Formula & Case & Theory & Remark & Isotropic ¹¹⁵In hyperfine coupling [MHz] & Principal ¹¹⁵In hyperfine value (smallest in size) [MHz] & Principal ¹¹⁵In hyperfine value (middle in size) [MHz] & Principal ¹¹⁵In hyperfine value (largest in size) [MHz] \\
\hline
amorphous form of InGaZnO₄ & In atom (neighbours O at 2.05, 2.10, 2.13, 2.18 and 2.28 Å; nearest metal Zn at 3.01 Å; 4.69 Å from the defect) at an O vacancy (charge +1; the missing O was bonded to 3 In and 1 Zn; nearest metals Zn at 1.8 Å, In at 2.2 Å, In at 2.4 Å, In at 2.5 Å and Zn at 3.0 Å) & r2SCAN meta-GGA & not checked against measurements; a learned potential made the glass; this method's Ga and In couplings were 30 to 70% too small in two measured radicals; the isotropic part lacks core polarization; this form is never the stable one in HSE06 & 67.5 & 65.7 & 66.1 & 70.7 \\
amorphous In-Ga-O with In:Ga = 1:2 & In atom (neighbours O at 1.99, 2.07, 2.13 and 2.27 Å; nearest metal Ga at 3.00 Å; 2.29 Å from the defect) at an O vacancy (charge +1; the missing O was bonded to 4 In; nearest metals In at 2.2 Å, In at 2.3 Å, In at 2.3 Å, Ga at 3.3 Å and Ga at 3.6 Å) & LAK on r2SCAN geometries & not checked against measurements; a learned potential made the glass; it may ionize in a larger cell; the isotropic part lacks core polarization; this form is never the stable one in HSE06 & 1156 & 1121 & 1126 & 1221 \\
a-In–Ga–Zn–O with cation ratio In:Ga:Zn = 2:1:2 & In atom (neighbours O at 2.09, 2.12, 2.20, 2.21 and 2.25 Å; nearest metal In at 3.09 Å; 2.49 Å from the defect) at an O vacancy holding two H (charge +1; as two H on metals; the missing O was bonded to 3 In and 1 Zn; nearest metals In at 2.0 Å, Zn at 2.1 Å, In at 2.3 Å, In at 2.5 Å and Zn at 3.6 Å) & HSE06 on r2SCAN geometries & a learned potential made the glass; the structure isn't a minimum in HSE06; this method's Ga and In couplings were 30 to 70% too small in two measured radicals; the isotropic part lacks core polarization; this form is never the stable one in HSE06 & -67.0 & -61.8 & -68.6 & -70.4 \\
a-In–Ga–Zn–O with cation ratio In:Ga:Zn = 2:1:1 & In atom (neighbours O at 2.13, 2.16, 2.16, 2.19, 2.22 and 2.27 Å; nearest metal In at 3.08 Å; 3.82 Å from the defect) at an O vacancy (charge +1; the missing O was bonded to 2 In and 2 Zn; nearest metals Zn at 2.2 Å, In at 2.2 Å, In at 2.3 Å, Zn at 2.5 Å and Zn at 3.5 Å) & HSE06 on r2SCAN geometries & not checked against measurements; a learned potential made the glass; it may ionize in a larger cell; this method's Ga and In couplings were 30 to 70% too small in two measured radicals; the isotropic part lacks core polarization; this form is never the stable one in HSE06 & 101 & 101 & 101 & 102 \\